crystal  case  functional  remark  internuclear distance r between the attacked tungsten and the leaving oxygen [Å]  W–Br_mol distance at the attacked W [Å]  separation of the migrating hydrogen from the molecule-derived bromine [Å]  distance between the leaving-group oxygen and the transferring hydrogen [Å]
WO3 in non-crystalline form  reaction W-O + HBr → W-Br + H-O of one molecule with one W-O bond, at one 1.7 Å bond picked for a low transition state, with the attacked W bonded to 5 O, and the leaving O to 1 W, in the product  r2SCAN+rVV10  a learned potential made the glass; other bonds change too; its cells are open ones, with large voids; the attacked bond doesn't fully break  1.84  2.60  4.01  0.99